Computed values

When triclinic Sc₂InGaO₆ (P1) (P1 chemical order, 50% hetero-pairs) is calculated with SevenNet-0 (machine-learned potential) (remark: doubtful: the cells may differ in a second way, such as a distortion that only some of them made, so their differences needn't come from the stated change), the configurational energy relative to the ordered Cm structure containing 29% unlike pairs is -6.562 meV atom⁻¹.